Simulation summary

[HSE06] Si(OH)2F2 [#61]: computed band gap = 8.40 eV
[r2SCAN, for the best-conducting or the mean polarisation] BaCuSn2 [#63]: lowest plasmon energy (best-conducting or mean polarization) = 11.38 eV